First-principles data

Crystal	Space group	Case	Method	Remark	Defect formation energy [eV]
SnSi$_{4}$Ge$_{5}$	Imm2, orthorhombic	point defect Si$_{Ge}^{0}$ (site 2 of 5), relative to the pure elements, supercell of 30 atoms	PET-OMAD-S (machine-learned potential)	-	0.03
wurtzite BN	-	point defect V$_{B}^{0}$, 36-atom supercell, B-rich conditions	DFT-PBEsol	-	8.11
SnPtS$_{3}$Se	Ima2, orthorhombic	point defect Sn$_{i}^{0}$, relative to the pure elements, supercell of 24 atoms	DFT (r2SCAN)	doubtful	0.59
In$_{2}$PAs	P-4m2, tetragonal	point defect In$_{i}^{0}$, relative to the pure elements, supercell of 32 atoms	DFT (r2SCAN)	doubtful: it includes the strain energy of another functional's geometry	3.03
MgCd$_{2}$Zn$_{3}$O$_{6}$	C2, monoclinic	point defect Cd$_{i}^{0}$, relative to the pure elements, supercell of 36 atoms	PBE+D3(BJ)	doubtful: it includes the strain energy of another functional's geometry	2.29
Na$_{2}$GaAlO$_{4}$	C2/m, monoclinic	point defect Ga$_{Al}^{0}$, relative to the pure elements, supercell of 32 atoms	DFT-PBEsol	-	2.82
WMoSSe$_{3}$	P3m1, trigonal	point defect Mo$_{W}^{0}$, relative to the pure elements, supercell of 24 atoms	vdW-DF	doubtful: it includes the strain energy of another functional's geometry	-0.51
In5AlAs6	P1	neutral In-on-As antisite (site 5 of 6), 24-atom cell, from the pure elements	r2SCAN+D3(BJ)	doubtful	2.39
ThCr$_{2}$Si$_{2}$	I4/mmm, tetragonal	point defect H$_{i}^{0}$, relative to the pure elements, supercell of 25 atoms	DFT-PBEsol	-	0.07
Pd$_{2}$Si	P31m, trigonal	point defect H$_{i}^{0}$, 27-atom supercell, Pd-rich conditions	DFT-PBE	-	0.73
FeI$_{3}$	P-31m, trigonal	point defect V$_{Fe}^{0}$, 24-atom supercell, Fe-rich conditions	rev-vdW-DF2	-	0.73
C15 YIr$_{2}$	Fd-3m, cubic	point defect Ir$_{Y}^{0}$, 24-atom supercell, Ir-rich conditions	PET-OMAD-S (machine-learned potential)	-	1.23
Pb$_{2}$HfTiO$_{6}$	Pmm2, orthorhombic	point defect Pb$_{i}^{0}$, relative to the pure elements, supercell of 30 atoms	DFT-PBEsol	-	6.51
PbSiGe$_{2}$	P3m1, trigonal	point defect Si$_{Ge}^{0}$ (next to 3 Ge and 1 Pb), relative to the pure elements, supercell of 32 atoms	DFT-PBEsol	doubtful	0.22
Hf3ZrSe8	P-3m1	neutral Hf vacancy (site 1 of 2), 36-atom cell, from the pure elements	DFT-PBE	doubtful: it includes the strain energy of another functional's geometry	7.03
Tl$_{3}$AsSe$_{3}$	R3m, rhombohedral	point defect V$_{As}^{0}$, relative to the pure elements, supercell of 28 atoms	DFT (LDA)	doubtful: it includes the strain energy of another functional's geometry	1.78
ScGaAl2O6	R3	neutral Sc vacancy, 40-atom cell, from the pure elements	SevenNet-l3i5 (machine-learned potential)	-	11.94
In$_{2}$GaAlSb$_{4}$	P-4m2, tetragonal	point defect Ga$_{Sb}^{0}$ (next to 2 Ga and 2 In), relative to the pure elements, supercell of 32 atoms	DFT (r2SCAN)	doubtful: it includes the strain energy of another functional's geometry	1.24
ZnS	I-4m2, tetragonal	point defect V$_{S}^{0}$, (001) biaxial strain ε = -1%, 32-atom cell, S-rich limit	DFT-PBEsol	-	3.70
BaFe$_{2}$Al$_{9}$	P6/mmm, hexagonal	point defect V$_{Al}^{0}$ (10-fold site), relative to the pure elements, supercell of 24 atoms	DFT-PBEsol	-	2.18
CoP$_{3}$ skutterudite	-	point defect P$_{Co}^{0}$, 32-atom supercell, Co-rich conditions	DFT-PBE	doubtful: it includes the strain energy of another functional's geometry	4.45
ScInAl2N4	P3m1	neutral N vacancy (next to 3 Al and 1 Sc), 32-atom cell, from the pure elements	DFT-PBE	-	4.27
MnPS$_{3}$	C2/m, monoclinic	point defect V$_{Mn}^{0}$, relative to the pure elements, supercell of 30 atoms	rev-vdW-DF2	-	1.48
GeAsSe	-	point defect V$_{Ge}^{0}$ (site 2 of 2) in a sheet, relative to the pure elements, supercell of 24 atoms	PBE+D3(BJ)	-	2.29
Sb2SeTe2	P1	neutral Se vacancy (3-fold site), 30-atom cell, from the pure elements	PET-OMAD-S+D3(BJ) (machine-learned potential)	-	1.41
C15 MgZn$_{2}$	Fd-3m, cubic	point defect V$_{Zn}^{0}$, 24-atom supercell, Mg-rich conditions	PW91	doubtful: it includes the strain energy of another functional's geometry	0.21
orthorhombic CrB	-	point defect V$_{Cr}^{0}$, 24-atom supercell, Cr-rich conditions	DFT (r2SCAN)	-	2.26
Sn$_{2}$GeSiO$_{8}$	Cmm2, orthorhombic	point defect Si$_{Sn}^{0}$ (site 2 of 2), relative to the pure elements, supercell of 24 atoms	DFT (r2SCAN)	-	-1.80
Si$_{2}$CGe	P3m1, trigonal	point defect Li$_{i}^{0}$, relative to the pure elements, supercell of 32 atoms	PBEsol+D3	doubtful: it includes the strain energy of another functional's geometry	0.55
wurtzite SiC	-	point defect H$_{i}^{0}$, 48-atom supercell, C-rich conditions	DFT-PBE	-	2.92
ZnWO4	P2/c	neutral O vacancy (3-fold site), 24-atom cell, from the pure elements	DFT-PBEsol	-	4.86
tetragonal SiS2	I-42d	neutral S interstitial, 24-atom cell, S-rich	PBE+D3(BJ)	doubtful: it includes the strain energy of another functional's geometry	1.23